Simulation summary

Formula; System; Theory; Remark; min. d(S–Co), adsorbate S to surface Co [Å]
thiophene adsorbed on bare Co(0001); intact molecule, surface coverage 1.19 nm^-2; rev-vdW-DF2; at best metastable, as a reacted form is lower in r2SCAN+rVV10; 2.23